Simulation summary

formula; functional; remark; ω_max(Γ) [cm⁻¹]
full-Heusler Co2GeMn; AM05; without LO-TO splitting; 277